Computed values

According to DFT (PBE), SnPb4Ge5 (space group I-4m2) has a density of states within about 0.2 eV of the Fermi level of 0.192 states/eV per atom. According to DFT (PBEsol), alpha-yttrium dicarbide has a density of states within about 0.2 eV of the Fermi level of 0.255 states/eV per atom and a mean Fermi velocity of 9.470 10⁵ m/s. At the DFT (PBE) level, Pt2TiZrSi4 (space group Pm, no. 6) ((010)-plane biaxial strain: +1.5%) shows a density of states within about 0.2 eV of the Fermi level of 0.360 states/eV per atom, an energy relative to the unstrained cell of 3.513 meV/atom and a mean in-plane stress, positive in tension of 2.490 GPa. According to PW91, Fe2PtCo (space group Pmmm) (on the lattice of Fe2PtPd) has a density of states within about 0.2 eV of the Fermi level of 1.061 states/eV per atom, a mean Fermi velocity of 2.965 10⁵ m/s, a spin polarisation near the Fermi level of -68.37 % and a largest spin moment on one atom of 2.822 μB. At the DFT (PBE) level, Pt3Zn3AlSn (space group Amm2) (at 3 GPa) shows a density of states within about 0.2 eV of the Fermi level of 0.298 states/eV per atom. At the DFT (PBE) level, Ni3AuIn2 (space group P-3m1) shows a density of states within about 0.2 eV of the Fermi level of 0.559 states/eV per atom, a Drude plasma energy (mean over directions) of 5.690 eV, a Drude plasma energy (in the basal plane) of 6.017 eV, a Drude plasma energy (along c) of 4.971 eV, a resistivity times mean free path, ρλ (mean over directions) of 9.058 10⁻¹⁶ Ω m² and a resistivity times mean free path, ρλ (in the basal plane) of 8.256 10⁻¹⁶ Ω m². At the LAK level, Nb2TaTiN4 (space group P3m1, no. 156) shows a density of states within about 0.2 eV of the Fermi level of 0.329 states/eV per atom. According to DFT (PBE), Al2Sc (space group Fd-3m, no. 227) (using the ErAl2 cell parameters) (remark: doubtful) has a density of states within about 0.2 eV of the Fermi level of 0.633 states/eV per atom. At the PBEsol+SOC level, hcp elemental gadolinium (space group P63/mmc, no. 194) (remark: doubtful) shows a density of states within about 0.2 eV of the Fermi level of 2.472 states/eV per atom. At the DFT (PBE) level, CrPdO2 (space group R-3m, no. 166) (remark: not the ground state; doubtful) shows a density of states within about 0.2 eV of the Fermi level of 0.327 states/eV per atom and a spin polarisation near the Fermi level of 20.57 %. At the WC level, L12 NiFe3 (uniaxially strained by +1% along [001], zero transverse strain) shows a density of states within about 0.2 eV of the Fermi level of 1.416 states/eV per atom, a mean Fermi velocity of 2.577 10⁵ m/s, a spin polarisation near the Fermi level of 18.62 % and a largest spin moment on one atom of 1.823 μB. According to DFT-LDA, BiSnMn (space group Fmmm, no. 69) ((010)-plane biaxial strain: -0.75%) has a density of states within about 0.2 eV of the Fermi level of 0.603 states/eV per atom, a spin polarisation near the Fermi level of -12.94 %, a largest spin moment on one atom of 3.296 μB, an energy relative to the unstrained cell of 0.981 meV/atom and a mean in-plane stress, positive in tension of -0.951 GPa. At the rev-vdW-DF2 level, Re2N3F3 (space group C2, no. 5) (remark: doubtful) shows a density of states within about 0.2 eV of the Fermi level of 0.131 states/eV per atom. According to DFT (PBEsol), Zr2Ta3N5 (space group R-3m) (at 20 GPa) has a density of states within about 0.2 eV of the Fermi level of 0.365 states/eV per atom. According to DFT (PBE), gold has a density of states within about 0.2 eV of the Fermi level of 0.291 states/eV per atom, a mean Fermi velocity of 13.29 10⁵ m/s, a shear modulus (Hill average) of 19.12 GPa, a Young's modulus (Hill average) of 54.86 GPa, an elastic constant C11 of 155.7 GPa and an elastic constant C12 of 133.4 GPa. As measured, Au (Fm-3m) has a shear modulus of 28 GPa (hard), a Young's modulus of 80 GPa, a C11 of 186 GPa (single crystal, 298 K, adiabatic) and a C12 of 157 GPa (single crystal, 298 K, adiabatic). According to DFT (PBEsol), In5Hg (space group P-6m2, no. 187) has a density of states within about 0.2 eV of the Fermi level of 0.428 states/eV per atom. At the DFT-LDA level, CuAl3 (space group C2/m) (+2.4% uniaxial strain along [100]) shows a density of states within about 0.2 eV of the Fermi level of 0.353 states/eV per atom. According to DFT (PBE), LiBi (space group P4/mmm) has a density of states within about 0.2 eV of the Fermi level of 0.321 states/eV per atom and a mean Fermi velocity of 13.15 10⁵ m/s. At the LAK level, Li2GeMoSe6 (space group R-3, no. 148) shows a density of states within about 0.2 eV of the Fermi level of 0.382 states/eV per atom. According to DFT (PBE), Be (space group P42/mnm) has a density of states within about 0.2 eV of the Fermi level of 0.078 states/eV per atom. At the DFT (PBE) level, TiN (space group Fm-3m) (on the lattice of HfN) shows a density of states within about 0.2 eV of the Fermi level of 0.574 states/eV per atom and a mean Fermi velocity of 5.540 10⁵ m/s. According to DFT (PBE), Pd2BC2 (space group I4/mmm, no. 139) has a density of states within about 0.2 eV of the Fermi level of 0.351 states/eV per atom. At the r2SCAN meta-GGA level, Bi2Na3 (space group C2/c, no. 15) (remark: doubtful) shows a density of states within about 0.2 eV of the Fermi level of 0.281 states/eV per atom. According to DFT (PBEsol), CuPt (space group P4mm, no. 99) (uniaxially strained by -4.5% along [100], zero transverse strain) has a density of states within about 0.2 eV of the Fermi level of 0.723 states/eV per atom.